Calculated properties

r²SCAN predicts that Sc2Ir4GaAl (P4/mmm) has an enthalpy of formation of -0.98 eV atom⁻¹.

r²SCAN predicts that CeTiAsO2 (Cmcm) has a Ce-5d N(E_F) per eV per Ce atom of 0.020, a Ce-4f N(E_F) per eV per Ce atom of 2.78, a Ti-3d N(E_F) per eV per Ti atom of 0.32, an As-4s N(E_F) per eV per As atom of 0.009, an As-4p N(E_F) per eV per As atom of 0.12 and an O-2p N(E_F) per eV per O atom of 0.028.